Ru(dmbd)(CO)3 adsorbed on Ru(10-15) precovered with 5.9 CO per nm², 1.69 nm² cell, dmbd: 2,3-dimethylbutadiene / RPBE//rev-vdW-DF2 (remark: the same calculation in rev-vdW-DF2 missed its lab check on clean surfaces; it may split as it lands) / E_ads − E_ads(clean surface), positive if weaker 1.59 eV